Calculated properties

Compound & Symmetry & System & Method & Remark & Result \\
\hline
NiScO$_3$ & P4mm & - & PBEsol & doubtful & DOS within ~0.2 eV of E$_F$ 0.310 states/eV per atom \\
Li2Pd & P6/mmm & - & WC & - & DOS within ~0.2 eV of E$_F$ 0.233 states/eV per atom; mean Fermi velocity ⟨v$_F$⟩ 8.615 10⁵ m/s; ħω_p (directional average) 5.974 eV; intraband plasma energy for polarisation parallel to the basal plane 4.589 eV; free-carrier plasma energy in the c direction 8.060 eV; (ρλ)_avg over directions 12.57 10⁻¹⁶ Ω m² \\
TaCaO$_3$ & Pm$\bar{3}$m & under uniaxial strain of +1.5% in the [110] direction & WC & - & DOS within ~0.2 eV of E$_F$ 0.228 states/eV per atom \\
AlAg$_2$BC$_2$ & P$\bar{6}$m2 & under 2 GPa pressure & vdW-DF2 & - & DOS within ~0.2 eV of E$_F$ 0.208 states/eV per atom \\
AuPd & R$\bar{3}$m & - & LDA & doubtful & DOS within ~0.2 eV of E$_F$ 0.644 states/eV per atom \\
MoTaS$_2$Te$_2$ & P3m1 & - & optB88-vdW & - & DOS within ~0.2 eV of E$_F$ 0.594 states/eV per atom \\
Pt$_2$NbS$_2$Te$_4$ & P3m1 & +2% isotropic strain within the (0001) plane & LDA & - & DOS within ~0.2 eV of E$_F$ 0.608 states/eV per atom \\
Co3Cu & P-6m2 & - & r2SCAN & - & DOS within ~0.2 eV of E$_F$ 0.869 states/eV per atom; mean Fermi velocity ⟨v$_F$⟩ 3.006 10⁵ m/s; spin polarisation of the electronic states near the Fermi level -69.79 %; largest atomic spin magnetic moment 1.817 μB \\
Cr$_2$PAs & P$\bar{6}$m2 & under 6 GPa pressure & PBEsol & - & DOS within ~0.2 eV of E$_F$ 0.761 states/eV per atom; spin polarisation of the electronic states near the Fermi level 16.92 %; largest atomic spin magnetic moment 1.825 μB \\
In$_4$NP$_2$Sb & P$\bar{4}$m2 & strained +6.75% in shear between [001] and [100] & PBE & doubtful & DOS within ~0.2 eV of E$_F$ 0.110 states/eV per atom \\
InCuAuCo & F$\bar{4}$3m & - & PBE & - & DOS within ~0.2 eV of E$_F$ 0.672 states/eV per atom; mean Fermi velocity ⟨v$_F$⟩ 4.401 10⁵ m/s; spin polarisation of the electronic states near the Fermi level -32.49 %; largest atomic spin magnetic moment 0.662 μB \\
WNbCN & Pmm2 & (010)-plane biaxial strain: -4.5%, cell clamped out of plane & PBEsol & - & DOS within ~0.2 eV of E$_F$ 0.113 states/eV per atom; energy relative to the unstrained structure 139.0 meV/atom; average in-plane normal stress (+ tensile, − compressive) -51.72 GPa \\
Co$_2$Ta & Fd$\bar{3}$m & - & revTPSS & - & DOS within ~0.2 eV of E$_F$ 1.516 states/eV per atom \\
Ni$_2$Pt$_3$Fe$_5$ & P4/mmm & - & PBEsol & - & DOS within ~0.2 eV of E$_F$ 0.742 states/eV per atom; spin polarisation of the electronic states near the Fermi level -47.66 %; largest atomic spin magnetic moment 2.782 μB \\
ZnSiBi$_2$ & P4/mmm & - & LDA & - & DOS within ~0.2 eV of E$_F$ 0.494 states/eV per atom \\
MoAs2 & I4/mmm & - & LDA & - & DOS within ~0.2 eV of E$_F$ 0.677 states/eV per atom; mean Fermi velocity ⟨v$_F$⟩ 5.569 10⁵ m/s \\
Bi$_2$Zn$_2$Li$_3$ & C2/m & - & vdW-DF & - & DOS within ~0.2 eV of E$_F$ 0.274 states/eV per atom \\
Ta$_3$W$_4$ & C2/m & - & r2SCAN & - & DOS within ~0.2 eV of E$_F$ 0.549 states/eV per atom \\
BiAuH$_4$ & Cmmm & under 4.5 GPa pressure & PBE+D3(BJ) & - & DOS within ~0.2 eV of E$_F$ 0.215 states/eV per atom \\
NiCdCuAl & F-43m & - & PBEsol & - & DOS within ~0.2 eV of E$_F$ 0.373 states/eV per atom; mean Fermi velocity ⟨v$_F$⟩ 8.637 10⁵ m/s \\
Pt$_2$GeSi & P2$_1$/m & +1.5% isotropic strain within the (010) plane & MS2 & - & DOS within ~0.2 eV of E$_F$ 0.254 states/eV per atom \\
MoVN$_2$ & P6$_3$/mmc & in the MnMoN$_2$ lattice & r2SCAN & - & DOS within ~0.2 eV of E$_F$ 0.411 states/eV per atom \\
AgCuAl3 & Cm & +2.4% uniaxial strain along [100] & RPBE+D3 & - & DOS within ~0.2 eV of E$_F$ 0.328 states/eV per atom \\
BiMnSr$_2$O$_6$ & Fm$\bar{3}$m & - & LDA & - & DOS within ~0.2 eV of E$_F$ 0.157 states/eV per atom; spin polarisation of the electronic states near the Fermi level 5.28 %; largest atomic spin magnetic moment 2.715 μB \\